{"compound": "BC2N", "space_group": "P2221", "system": "-2.4% biaxial strain in the (010) plane, other dimensions held", "method": "r²SCAN", "remark": "doubtful: it includes the strain energy of another functional's geometry", "total energy per atom referenced to zero strain [meV per atom]": 26.97}
{"compound": "monoclinic Bi₃SbPO₄Cl", "space_group": "Cm", "system": "(001) biaxial strain, ε = +2.4%", "method": "GGA-PBE", "total energy per atom referenced to zero strain [meV per atom]": 5.648, "average of the two in-plane principal stresses (tension taken as positive) [GPa]": 2.061}
{"compound": "Zr₃Cl₄F₂", "system": "2D sheet, uniaxially strained in-plane by +1.5%, normal to a shortest lattice vector, remaining dimensions unchanged", "method": "SevenNet-l3i5 (machine-learned potential)", "total energy per atom referenced to zero strain [meV per atom]": 1.623, "uniaxial membrane stress (negative in compression) [N/m]": 1.125}
{"compound": "tetragonal FeMn", "space_group": "P4/mmm", "system": "(100) biaxial strain, ε = -3%", "method": "PET-OMat-S (machine-learned potential)", "total energy per atom referenced to zero strain [meV per atom]": 21.74, "average of the two in-plane principal stresses (tension taken as positive) [GPa]": -10.05}
{"compound": "antimony(III) telluride (Sb₂Te₃)", "system": "2D sheet, both in-plane lattice constants changed by +2%", "method": "PBE+D4", "total energy per atom referenced to zero strain [meV per atom]": 5.828, "mean normal membrane stress (tension positive) [N/m]": 1.478}
{"compound": "Bi2TeI", "space_group": "R-3m", "system": "-0.75% biaxial strain in the (0001) plane", "method": "PBE+D3(BJ)", "total energy per atom referenced to zero strain [meV per atom]": 0.569, "average of the two in-plane principal stresses (tension taken as positive) [GPa]": -0.341}
{"compound": "ZrO2", "space_group": "P42/nmc", "system": "-0.75% uniaxial strain along [110]", "method": "PET-OMAD-S (machine-learned potential)", "total energy per atom referenced to zero strain [meV per atom]": 0.789, "longitudinal stress in uniaxial tension (+) or compression (−) [GPa]": -3.052}
{"compound": "CdI2-type magnesium bromide", "space_group": "P3̄m1", "system": "(0001) biaxial strain, ε = -1%", "method": "LDA", "total energy per atom referenced to zero strain [meV per atom]": 1.192, "average of the two in-plane principal stresses (tension taken as positive) [GPa]": -0.778}
{"compound": "tetragonal Ge₂Si", "space_group": "I4̄m2", "system": "(110) biaxial strain, ε = -2%", "method": "Tersoff (force field)", "total energy per atom referenced to zero strain [meV per atom]": 8.603, "average of the two in-plane principal stresses (tension taken as positive) [GPa]": -3.232}
{"compound": "wurtzite boron nitride", "system": "(101̄0) biaxial strain, ε = -1%", "method": "GGA-PBE", "total energy per atom referenced to zero strain [meV per atom]": 3.832, "average of the two in-plane principal stresses (tension taken as positive) [GPa]": -10.48}
{"compound": "cubic CuAg₃I₄", "space_group": "P4̄3m", "system": "(110) biaxial strain, ε = +2.4%", "method": "r²SCAN", "remark": "doubtful: it includes the strain energy of another functional's geometry", "total energy per atom referenced to zero strain [meV per atom]": 8.040}
{"compound": "A-lanthana", "system": "(0001) biaxial strain, ε = +1%", "method": "SevenNet-0 (machine-learned potential)", "total energy per atom referenced to zero strain [meV per atom]": 2.007, "average of the two in-plane principal stresses (tension taken as positive) [GPa]": 1.914}
{"compound": "trigonal Sn₃ZrSe₈", "space_group": "P3̄m1", "system": "(0001) biaxial strain, ε = -1.5%", "method": "rVV10", "total energy per atom referenced to zero strain [meV per atom]": 4.216, "average of the two in-plane principal stresses (tension taken as positive) [GPa]": -1.720}
{"compound": "tetragonal ordered Ge₀.₅Si₀.₅O₂", "space_group": "I4̄", "system": "-3% biaxial strain in (001), no Poisson relaxation", "method": "rSCAN", "remark": "doubtful: it includes the strain energy of another functional's geometry", "total energy per atom referenced to zero strain [meV per atom]": 5.729}
{"compound": "orthorhombic CuMg₂", "space_group": "Fddd", "system": "uniaxially strained by +1% along [010]", "method": "EAM (force field)", "remark": "doubtful: it relaxed to a cell whose proportions differ from the given one's by over 8%", "total energy per atom referenced to zero strain [meV per atom]": 0.289, "longitudinal stress in uniaxial tension (+) or compression (−) [GPa]": 0.470}
{"compound": "C40 VSi2", "space_group": "P6422", "system": "-0.8% uniaxial strain along [11-20]", "method": "SevenNet-0 (machine-learned potential)", "total energy per atom referenced to zero strain [meV per atom]": 0.379, "longitudinal stress in uniaxial tension (+) or compression (−) [GPa]": -1.183}
{"compound": "As₄P₃Br₃", "system": "2D sheet, -2.4% uniaxial strain along the shortest lattice vector", "method": "PET-OMat-S (machine-learned potential)", "total energy per atom referenced to zero strain [meV per atom]": 3.719, "uniaxial membrane stress (negative in compression) [N/m]": -1.122}
{"compound": "rock-salt calcium sulphide", "system": "uniaxially strained by +1% along [001]", "method": "GGA-PBE", "total energy per atom referenced to zero strain [meV per atom]": 0.738, "longitudinal stress in uniaxial tension (+) or compression (−) [GPa]": 1.087}
{"compound": "tetragonal LAO (LaAlO₃)", "space_group": "I4/mcm", "system": "uniaxially strained by -1.5% along [001]", "method": "PET-MAD-S 1.6 (machine-learned potential)", "total energy per atom referenced to zero strain [meV per atom]": 1.985, "longitudinal stress in uniaxial tension (+) or compression (−) [GPa]": -4.088}
{"compound": "orthorhombic ordered Zr₀.₅Ti₀.₅Si₂", "space_group": "F222", "system": "(010) biaxial strain, ε = -0.8%", "method": "PET-OMat-S (machine-learned potential)", "total energy per atom referenced to zero strain [meV per atom]": 2.141, "average of the two in-plane principal stresses (tension taken as positive) [GPa]": -2.851}
{"compound": "hcp elemental silver", "space_group": "P6₃/mmc", "system": "(0001) biaxial strain, ε = -2%", "method": "PET-OMat-S (machine-learned potential)", "total energy per atom referenced to zero strain [meV per atom]": 6.419, "average of the two in-plane principal stresses (tension taken as positive) [GPa]": -3.193}
{"compound": "monoclinic Ti₃ZrSi₂Ge₂", "space_group": "Pm", "system": "-1.5% biaxial strain in (001), no Poisson relaxation", "method": "PET-OMat-S (machine-learned potential)", "total energy per atom referenced to zero strain [meV per atom]": 7.612, "average of the two in-plane principal stresses (tension taken as positive) [GPa]": -5.144}
{"compound": "rock-salt SnTe", "space_group": "Fm-3m", "system": "+2% biaxial strain in the (110) plane, other dimensions held", "method": "GGA-PBEsol", "total energy per atom referenced to zero strain [meV per atom]": 7.736, "average of the two in-plane principal stresses (tension taken as positive) [GPa]": 2.024}
{"compound": "rhombohedral AlIn₂ScO₆", "space_group": "R3", "system": "(0001) biaxial strain, ε = -1.2%", "method": "MACE-MPA-0+D3(BJ) (machine-learned potential)", "total energy per atom referenced to zero strain [meV per atom]": 3.827, "average of the two in-plane principal stresses (tension taken as positive) [GPa]": -4.520}